Simulation summary

r²SCAN run on bcc W Σ3 (112)[1-10] symmetric tilt grain boundary containing N solute, A = 0.74 nm² per solute (remark: not checked against measurements) finished: free-surface segregation energy from an interstitial site in bulk W (negative if bound) (solute at its most stable site on either fracture surface) = -3.05 eV